First-principles data

We ran r2SCAN+rVV10 on orthorhombic Y₃P [Pnma] and found that its NN Y–P separation is 2.85 Å.